Calculations on gaseous IrOBr3⁻ (doublet, anion of: tribromooxoiridium) with ωB97X-D3(BJ) yield a ZPVE of 0.138 eV, a harmonic frequency of the softest vibrational mode of 50 cm^-1 and a highest harmonic frequency of 962 cm^-1.
Calculations on Hdmap adsorbed on Ni/Si-terminated NiSi(111) (Hdmap: 1-dimethylamino-2-propanol) with rev-vdW-DF2 (remark: this method missed its lab check) yield a surface binding energy of the adsorbate, E$_b$ (negative if bound) of -1.32 eV and an E$_{form}$ using CH$_4$, H$_2$O, NH$_3$ and H$_2$ gases as references of 3.19 eV.
With r2SCAN-D4//ωB97X-D3(BJ), we obtain for the reactant complex of the gas-phase abstraction Ru(C6H6)(chd) + NH2 → Ru(cyclo[CH2CHCHCHCHCH])(C6H6) + NH3 (doublet; chd: 1,3-cyclohexadiene) (remark: not checked against measurements) an enthalpy minus the summed enthalpies of the isolated reactants, all at 298 K of -9.3 kJ mol⁻¹.
Calculations on hexafluoroacetylacetone (enol) adsorbed on bare AlN(10-10) (molecularly adsorbed at 1.08 per nm²) with ωB97M-V//r2SCAN+rVV10 (remark: not checked against measurements; at best metastable, as a reacted form is lower in r2SCAN+rVV10) yield an adsorption energy, negative when adsorption is favourable of -3.77 eV.
With transition-state theory on r2SCAN+rVV10, we obtain for the reaction O-H* + HfCpCl3 → O-Hf(C5H5)Cl2* + HCl (HfCpCl3 = trichloro(cyclopentadienyl)hafnium) on a-Ta$_2$O$_5$ with a surface OH coverage of 4.7 per nm² (surface cell area 1.27 nm², p = 10 Pa) (remark: not checked against measurements; one patch of a glass that a learned potential made; other bonds change too; the slab has a lower form; with estimated vibrations) an Arrhenius desorption energy E$_{des}$ of the gaseous product, T = 250 °C of 0.54 eV, a log10 of the pre-exponential factor for product desorption in s⁻¹ at 250 °C of 16.0 and a log10 of the rate coefficient for desorption of the gaseous product in s⁻¹ at 250 °C of 10.9.
With scalar-relativistic MP2, we obtain for an isolated pair of neutral Sr and Mo atoms (lowest electronic state found, relative to the separate atoms) (remark: not checked against measurements; less sure, as one determinant describes the pair poorly) a V(r = 2 Å) of 3.042 eV, a V(r = 2.2 Å) of 2.013 eV and a V(r = 2.4 Å) of 1.342 eV.
Calculations on the process CuCl(CO)(g) + e⁻ → Cu(CO)(g) + Cl⁺(g) + 2e⁻ with ωB97M-V//ωB97X-D3(BJ) (remark: not checked against measurements) yield a minimum energy thermochemically required for the reaction at 0 K of 18.05 eV.
Calculations on an ordered monolayer of the thiol C11H22S (R-SH → RS* + ½ H2, R = undec-10-enyl) on clean Mo(110) (Γ = 3.58 molecules nm⁻², 1/cell) with r2SCAN+rVV10 on rev-vdW-DF2 geometries (remark: not checked against measurements) yield a per-molecule reaction energy ΔE$_r$ (from the uncoated surface and gaseous reactant, ΔE$_r$ < 0 favorable) of -3.52 eV and a bare-substrate work function of 4.76 eV.
With PBEsol, we obtain for the band of the bend of SiH bonded to C and two Si (mixed with the skeletal bend at C bonded to four Si; C-Si stretch of SiH bonded to C and two Cl; the higher in wavenumber of 2 such; one mode per cell) at the reacting site after the step SiH2Cl2(g) → SiHCl2* + H* (at the two atoms of one dimer (bare Si and bare C)) on (2×1) reconstruction of clean Si(001) (cell area 2.4 nm²) (remark: not checked against measurements; the product may have lower forms; rough, from few k-points) an in-plane IR intensity per cell (x + y) of 0.1 km/mol.
Calculations on a Ga atom (bonded to 5 O; 3.56 Å from the defect) at interstitial H (charge -1; as H on metal; nearest metals Ga at 1.6 Å, Zn at 2.1 Å, Zn at 3.0 Å, In at 3.2 Å and Zn at 3.3 Å) in amorphous In-Ga-Zn-O (In:Ga:Zn = 1:1:2) with r²SCAN (remark: not checked against measurements; a learned potential made the glass; usually not the lowest form at this charge; includes a lasting rearrangement of the glass; without the cell's charged background, about 0.2 eV higher per unit of positive charge; with the core hole its sign may differ) yield an initial-state Ga 1s core-level binding energy shift relative to the Ga average in the defect-free film of 0.04 eV and an initial-state chemical shift of the Ga 1s XPS binding energy from the same atom's defect-free value of 0.25 eV.
With r²SCAN, we obtain for an O atom (bonded to 1 In and 2 Ga; 3.11 Å from the defect) at interstitial H (charge +1; as a hydroxyl; nearest metals Ga at 2.6 Å, In at 2.6 Å, Ga at 2.7 Å, In at 2.8 Å and In at 3.0 Å) in amorphous In-Ga-Zn-O (In:Ga:Zn = 2:3:1) (remark: such values missed their lab check; a learned potential made the glass) a ¹⁷O NMR quadrupolar coupling parameter C_Q of 5.04 MHz and an asymmetry η$_Q$ of the quadrupole coupling tensor of 0.07.
Calculations on the reaction Ti(NH2)Cl2* → Ti(NH)Cl2* + H* on N/Ti-terminated TiN(100) with rev-vdW-DF2 (remark: this method puts whole depositions too far uphill) yield a reaction energy at infinite separation of the adsorbed species of 0.43 eV.
Calculations on the gas-phase dissociative ionization e⁻ + WO2S → WOS⁺ + O + 2 e⁻ with B2GP-PLYP-D3(BJ)//ωB97X-D3(BJ) (remark: not checked against measurements; spin-contaminated) yield a minimum energy thermochemically required for the reaction at 0 K of 14.92 eV.
Calculations on one Xe atom in non-crystalline SiO$_2$ with 1 mol of OH per 6 mol of Si (simulation cell Si$_{36}$O$_{75}$H$_6$) (most stable site in a single supercell, center 3.43 Å from the nearest unperturbed host atom, shortest guest–host distance d(Xe–O) = 3.50 Å) with r2SCAN on r2SCAN+rVV10 geometries (remark: not checked against measurements; the glass is a bond-switching model) yield a solution energy E$_{sol}$ (gas-phase reference, negative = bound) of -0.08 eV.
Calculations on the COOH* → CO* + OH* step on the ScSi(010) slab with Sc and Si in its terminating layer (bulk axis order c < a < b) with optB88-vdW//rev-vdW-DF2 (remark: the same calculation in rev-vdW-DF2 missed its lab check; the program warned about an electronic state; the saddle is mainly another motion than the bond's breaking) yield a forward activation barrier from the adsorbed reactant of 0.33 eV.
Calculations on the gas-phase dissociative electron attachment e⁻ + GaH2(SiMe3) → GaH(SiMe3)⁻ + H with ωB97M-V//ωB97X-D3(BJ) (remark: not checked against measurements) yield a minimum energy thermochemically required for the reaction at 0 K of 2.04 eV.